First-principles data

crystal & space group & theory & result \\
\hline
Ti$_{3}$C$_{2}$Ge MAX phase & - & DFT (PBEsol) & V/N 12.0 Å³ per atom \\
SiGe & P63/mmc & PET-MAD-S 1.6 (machine-learned potential) & Voigt–Reuss–Hill shear modulus 32.68 GPa; VRH Young's modulus 86.79 GPa; total-energy difference E − E_P$\bar{6}$m2 470.6 meV atom⁻¹; ν (Hill average) 0.328; polycrystalline longitudinal elastic wave velocity v$_{l}$ 5.205 km s⁻¹; polycrystalline shear wave velocity 2.633 km s⁻¹ \\